DFT results

compound	symmetry	system	method	remark	result
C15 CaIr2	Fd-3m	-	DFT (PBE)	-	density of states within about 0.4 eV of the Fermi level 0.898 states/eV per atom
CrN	P63/mmc	-	DFT (r2SCAN)	-	density of states within about 0.4 eV of the Fermi level 0.574 states/eV per atom
AgBiLi2	F-43m	-	DFT (PBEsol)	-	density of states within about 0.4 eV of the Fermi level 0.092 states/eV per atom
Ag2MgSnY2	P3m1	superlattice with a 1 + 1 repeat	DFT (PBE)	-	density of states within about 0.4 eV of the Fermi level 0.733 states/eV per atom
MnP-type GePd	Pnma	-	DFT (PBE)	-	density of states within about 0.4 eV of the Fermi level 0.300 states/eV per atom
Cu2OS	P-4m2	-	DFT (PBE)	-	density of states within about 0.4 eV of the Fermi level 0.435 states/eV per atom
Ti4CoNiCu2	P21/m	2 + 2 superlattice	DFT (PBEsol)	-	density of states within about 0.4 eV of the Fermi level 0.959 states/eV per atom; spin polarisation near the Fermi level -14.92 %; largest spin moment on one atom 1.010 μB
Ti4Al2CN	P-6m2	2 + 2 superlattice	DFT (PBEsol)	-	density of states within about 0.4 eV of the Fermi level 0.441 states/eV per atom
TiMoSiGe	P-6m2	2 + 2 superlattice	DFT (r2SCAN)	-	density of states within about 0.4 eV of the Fermi level 0.541 states/eV per atom
CGe3Si2Sn2	Pmm2	-	DFT (PBE)	-	density of states within about 0.4 eV of the Fermi level 0.148 states/eV per atom
ordered NiSi0.25Ge0.75	Pm	-	DFT (r2SCAN)	-	density of states within about 0.4 eV of the Fermi level 0.291 states/eV per atom
Sn2Ge2S4Se3Te	P3m1	2 + 2 superlattice	revPBE+D3(BJ)	-	density of states within about 0.4 eV of the Fermi level 0.244 states/eV per atom
Ge4Ni2PtRu	Pm	-	revPBE	-	density of states within about 0.4 eV of the Fermi level 0.408 states/eV per atom
AsB2InP2	I-4m2	-	DFT (PBE)	-	density of states within about 0.4 eV of the Fermi level 0.062 states/eV per atom
Zr2CN	P4/nmm	-	DFT (PBE)	-	density of states within about 0.4 eV of the Fermi level 0.222 states/eV per atom
WAl5	P6322	-	DFT (PBEsol)	-	density of states within about 0.4 eV of the Fermi level 0.175 states/eV per atom
Cu3Ga	P63/mmc	-	WC	-	density of states within about 0.4 eV of the Fermi level 0.296 states/eV per atom
Ge4LaY	P6/mmm	superlattice with a 1 + 1 repeat	DFT (PBEsol)	-	density of states within about 0.4 eV of the Fermi level 0.495 states/eV per atom
As2Mg3P2Sb2	Cmm2	superlattice with a 1 + 1 repeat	rVV10	-	density of states within about 0.4 eV of the Fermi level 0.254 states/eV per atom
ZrScRu6C2	P4/mmm	1 + 1 superlattice	DFT (PBEsol)	-	density of states within about 0.4 eV of the Fermi level 0.448 states/eV per atom
BaCuO2SrTe	P4/mmm	superlattice with a 2 + 2 repeat	PBE+U	doubtful	density of states within about 0.4 eV of the Fermi level 0.280 states/eV per atom
ZrTiSiGe	P21	2 + 2 superlattice	AM05	-	density of states within about 0.4 eV of the Fermi level 0.392 states/eV per atom
Au3CuSb2Sn2	P2	superlattice with a 2 + 2 repeat	DFT (PBEsol)	-	density of states within about 0.4 eV of the Fermi level 0.403 states/eV per atom
ordered NbMo0.5W0.5SSe3	Pm	superlattice with a 2 + 2 repeat	r2SCAN+rVV10	-	density of states within about 0.4 eV of the Fermi level 0.406 states/eV per atom